Calculated properties

ordered Hf$_{0.5}$Zr$_{0.5}$O$_2$ in No. 115 by PBE -> calculated energy gap 4.28 eV
Ni$_2$AsBi in No. 187, (0001) biaxial strain, ε = +1.5% by PBEsol -> unit-cell edge length a 3.870 Å, length of lattice vector c 5.096 Å, mass density 10.08 g cm⁻³, avg. NN distance r$_{NN}$ 2.466 Å, smallest first-neighbour distance of arsenic 2.526 Å, longest As bond length in the first coordination shell 2.526 Å
tantalum niobium oxide TaNbO$_5$ in No. 6, (001) biaxial strain, ε = -1% by PBEsol -> calculated energy gap 2.06 eV
Li3WCl6 in Fm-3m by PBEsol -> DOS near E$_F$ (about ±0.2 eV) 0.874 states/eV per atom
intermetallic Li$_3$Ga in No. 225 by r2SCAN -> mean atomic volume 16.0 Å^3/atom
Sb$_2$Se$_2$Te in No. 166 by HSE06@PBE -> calculated energy gap 0.51 eV
CdSn5S6 in Pm, +1.5% biaxial strain in the (010) plane, other dimensions held by LDA -> electron band mass 0.32 m_0
VAsCl in Amm2 by PBE+D3(BJ) -> mean atomic volume 17.6 Å^3/atom